Computed values

scandium bismuth selenide Sc5Bi4Se [I4/mmm] / r2SCAN+rVV10 / average volume per atom 25.5 Å³ per atom